* NbScSi2 (Pmn2_1), -2.4% (010) biaxial strain: PET-MAD-S 1.6 (machine-learned potential) strain energy 16.56 meV atom⁻¹, average of the two in-plane principal stresses (tension taken as positive) -6.913 GPa
* GaCuS2 (Amm2): HSEsol theoretical energy band gap 0.26 eV [expt.: GaCuS2 (chalcopyrite, I-42d): band gap 2.5 eV (298 K)]